Within GGA-PBE, Ta3NbV2N6 (space group P-6) is found to have a ρ$_{calc}$ of 10.48 g/cm^3, an average nearest-neighbor distance of 2.060 angstrom, a lattice parameter a of 5.146 angstrom, a lattice parameter c of 5.673 angstrom, an average distance between Nb and its 6 nearest neighbours of 2.130 angstrom and an average distance between V and its 6 nearest neighbours of 2.125 angstrom.

Within GGA-PBEsol, an ordered W$_{0.5}$Mo$_{0.5}$Si$_{2}$(100) slab (space group #12) (thickness t = 4.1 Å) (remark: doubtful: it includes the strain energy of another functional's geometry) is found to have a surface formation energy of 2.60 J/m2.